Simulation summary

| Compound | Symmetry | System | Theory | Remark | Specific surface energy [J m⁻²] | expt. |
|---|---|---|---|---|---|---|
| AsGa₂N(112̄0) | P3m1, No. 156 | thickness t = 5.4 Å | DFT-r2SCAN | doubtful: it includes the strain energy of another functional's geometry | 0.43 | - |
| Co₂FeP₂W(100) | Pmn2₁, No. 31 | thickness t = 7.2 Å | DFT-PBE | doubtful: it includes the strain energy of another functional's geometry | 2.44 | - |
| In(001) | Fm3̄m, No. 225 | thickness t = 16.8 Å | PW91 | doubtful: it includes the strain energy of another functional's geometry | 0.30 | In (phase not stated): mean surface energy = 0.674 J/m² (high temperature, printed temperature unit doubtful) |
| CoNiSi2 | Pmc21 | (010) surface, 5.8 Å film | DFT (LDA) | doubtful: it includes the strain energy of another functional's geometry | 3.41 | - |
| MgO₃Si(100) | C2/m, No. 12 | thickness t = 5.2 Å | MACE-MPA-0+D3(BJ) (machine-learned potential) | - | 1.17 | - |
| CNb₂(101̄0) | P3̄m1, No. 164 | thickness t = 16.3 Å | revPBE | doubtful: it includes the strain energy of another functional's geometry | 3.00 | - |
| FeB-type SiTi(100) | - | thickness t = 16.1 Å | DFT (LDA) | doubtful: it includes the strain energy of another functional's geometry | 2.70 | - |
| monoclinic C₅Nb₆(110) | - | thickness t = 4.5 Å | DFT-PBE | - | 2.76 | - |
| wurtzite AlSb(101̄0) | P6₃mc, No. 186 | thickness t = 7.6 Å | DFT-PBE | - | 0.46 | - |
| As₂CuMnSr(100) | I4̄m2, No. 119 | thickness t = 8.1 Å | DFT-PBEsol | - | 1.03 | - |
| F₂Pb(111) | Fm3̄m, No. 225 | thickness t = 6.8 Å | MACE-MPA-0 (machine-learned potential) | - | 0.19 | - |
| L12 TiPt3 | Pm-3m | (111) surface, 9.0 Å film | DFT-r2SCAN | - | 1.87 | - |
| La₂O₆S(001) | C2/c, No. 15 | thickness t = 7.9 Å | DFT-PBE | doubtful: it includes the strain energy of another functional's geometry | 0.82 | - |
| FeSi-type RuSi(001) | - | thickness t = 7.1 Å | DFT-PBEsol | doubtful: it includes the strain energy of another functional's geometry | 2.46 | - |
| GdNaSSe(112̄0) | R3m, No. 160 | thickness t = 6.1 Å | DFT-PBEsol | - | 0.89 | - |
| Ga₂Li₃(0001) | R3̄m, No. 166 | thickness t = 9.2 Å | DFT-PBEsol | - | 1.89 | - |